Computed values

Calculations on a sheet of Bi4S3Te3 (+0.8% biaxial strain in its plane) with DFT (PBEsol) yield an ionization energy of 5.54 eV. Calculations on ordered Ga0.2Al0.8Sb [Imm2] with MACE-MPA-0 (machine-learned potential) yield a V/N of 29.9 Å³/atom.